Computed values

Compound	Space group	System	Functional	Ionization energy [eV]
BeSr2Si2O7 (201)	P-421m, No. 113	-	DFT (r2SCAN)	5.7
Cs3Au3Bi2 intermetallic	P21/m, No. 11	(10-1) face	DFT (r2SCAN)	2.4
Re2Ta2Ba3K2O13 (010)	Cmcm, No. 63	-	DFT (r2SCAN)	1.1
tetragonal YLiO2 (001)	-	-	DFT (r2SCAN)	4.0